First-principles data

Within BEEF-vdW, the point defect Ag_Bi in anti-ThCr2Si2-type La2BiO2 (1 in 5) (remark: doubtful: it includes the strain energy of another functional's geometry) is found to have a substitution energy of 0.98 eV.